First-principles data

Calculations on Ag2GeMgS4 (#121) with vdW-DF3-opt1 yield a heat of formation of -0.6 eV atom⁻¹.
Calculations on MgPd2Y (#123) with DFT (r2SCAN) yield a heat of formation of -0.8 eV atom⁻¹.
Calculations on Cd3SSe2 (I-4m2) with LAK (remark: doubtful: it includes the strain energy of another functional's geometry) yield a heat of formation of -0.9 eV atom⁻¹.
Calculations on AlMg6Pd2 (#164) with r2SCAN+SOC yield a heat of formation of -0.3 eV atom⁻¹.
With optB86b-vdW, we obtain for IrMnNbNi (#47) (remark: doubtful: it includes the strain energy of another functional's geometry) a heat of formation of -0.3 eV atom⁻¹.
Calculations on Mn2FeCoHfZrSi4 (P2) with r2SCAN+rVV10 yield a heat of formation of -0.6 eV atom⁻¹.
With PBEsol+SOC, we obtain for BrCl4Cs2ITh (#8) (remark: doubtful: it includes the strain energy of another functional's geometry) a heat of formation of -2.0 eV atom⁻¹.
Calculations on In2N4ScY (#99) with DFT (LDA) (remark: doubtful: it includes the strain energy of another functional's geometry) yield a heat of formation of -1.1 eV atom⁻¹.
With DFT (PBEsol), we obtain for GeInK (#187) a heat of formation of -0.1 eV atom⁻¹.
With OFR2, we obtain for CuGaMg6 (#139) a heat of formation of 0.0 eV atom⁻¹.
With DFT (PBEsol), we obtain for CaO6SnY2 (#146) a heat of formation of -3.0 eV atom⁻¹.
Calculations on ScSiTi (#129) with PET-OMat-S (machine-learned potential) yield a heat of formation of -0.7 eV atom⁻¹.
With DFT (r2SCAN), we obtain for C4MgN4S4Zn (#82) a heat of formation of -0.2 eV atom⁻¹.
With DFT (PBEsol), we obtain for C3FLaLiO9Y (#156) a heat of formation of -2.4 eV atom⁻¹.
With optPBE-vdW, we obtain for Co3Pt3Ru3TaV2 (#2) a heat of formation of -0.3 eV atom⁻¹.
Calculations on ScGa2AlN4 (Pmm2) with SevenNet-l3i5 (machine-learned potential) yield a heat of formation of -1.0 eV atom⁻¹.
Calculations on Cd2SrAs2 (P-3m1) with DFT (r2SCAN) yield a heat of formation of -0.8 eV atom⁻¹.
With PET-OMAD-S (machine-learned potential), we obtain for CHf2Mg (#166) a heat of formation of -0.5 eV atom⁻¹.
With hybrid DFT (HSE06), we obtain for CdCo2Ge2 (#164) a heat of formation of 0.3 eV atom⁻¹.
With MS-PBEl, we obtain for AsGa3PSb (#44) a heat of formation of -0.3 eV atom⁻¹.
Calculations on KRbLaAsSe4 (P2/m) with DFT (r2SCAN) yield a heat of formation of -1.3 eV atom⁻¹.
With hybrid DFT (HSE06), we obtain for BaPtSe6 (#2) a heat of formation of -0.7 eV atom⁻¹.
With OFR2, we obtain for Cl4Cs3Fr3H2 (#12) (remark: doubtful: it includes the strain energy of another functional's geometry) a heat of formation of -1.4 eV atom⁻¹.
With DFT (r2SCAN), we obtain for In4BPAs4 (Imm2) a heat of formation of -0.1 eV atom⁻¹.